We ran optB88-vdW on rhombohedral ZrWN2 (R-3m, no. 166) and found that its cell volume per atom is 11.0 Å³/atom.
We ran SevenNet-0 (machine-learned potential) on rhombohedral HfGe4SiN8 (R3m, no. 160) (+1.6% biaxial strain in the (10-10) plane) and found that its energy relative to the unstrained structure is 5.718 meV/atom and its average in-plane normal stress (+ tensile, − compressive) is 5.385 GPa.
When orthorhombic HfSnO4 (Pmmm, no. 47) is calculated with PET-OMAD-S (machine-learned potential), the cell volume per atom is 12.3 Å³/atom.
When trigonal V2Mo4TlO17 (P-3m1, no. 164) is calculated with PBE+U, the magnetic moment is 0.04 Bohr magnetons per atom.
We ran DFT (r2SCAN) on PdAu4Cu3Sn4 (C2/m) (-3.6% uniaxial strain along [001], other dimensions held) (remark: doubtful) and found that its energy relative to the unstrained structure is 12.35 meV/atom.
When monoclinic CuTa2P3F3 (Cm, no. 8) is calculated with PBE+D3(BJ), the cell volume per atom is 16.3 Å³/atom.
We ran DFT (PBEsol) on tetragonal ordered InP0.5Sb0.5 (P-4m2, no. 115) (+2.4% shear strain between [100] and [001]) (remark: without LO-TO splitting) and found that its top zone-centre optical mode is 277 cm⁻¹.
We ran MACE-MPA-0 (machine-learned potential) on tetragonal ordered In0.75Ga0.25Te (I422, no. 97) and found that its lowest Γ-point phonon frequency excluding acoustic modes (imaginary reported as negative) is -30.50 cm⁻¹.
We ran DFT (PBE) on Ni4SeTe3 (P-6m2) and found that its calculated bandgap is 0.00 eV.
When face-centered cubic iridium (+0.75% biaxial strain in the (111) plane) is calculated with DFT (PBE), the unit cell dimension a is 3.885 Å, the ρ is 21.78 g/cm^3, the mean NN distance is 2.737 Å, the minimum first-shell distance around Ir is 2.737 Å, the maximum first-shell bond length around iridium is 2.757 Å and the (111) out-of-plane strain is -0.385 %. Measurements on unstrained Ir (cubic, Fm-3m) find a density of 22.5 g/cm³. Measurements on unstrained Ir (fcc, Fm-3m) find a = 3.839 Å (synthetic).
We ran GFN1-xTB (tight binding) on AlB7N8 (Imm2) (remark: doubtful: it relaxed to a cell whose proportions differ from the given one's by over 8%) and found that its calculated bandgap is 0.18 eV.
When tetragonal hafnium(IV) silicate (I41md, no. 109) is calculated with DFT (r2SCAN), the unit cell dimension a is 6.382 Å, the cell parameter along the c axis is 5.961 Å, the ρ is 7.403 g/cm^3, the mean NN distance is 1.804 Å, the minimum first-shell distance around Si is 1.728 Å and the maximum first-shell bond length around silicon is 1.976 Å. Experimentally, HfSiO4 (tetragonal, I41/amd) has a density of 7 g/cm³ (298 K).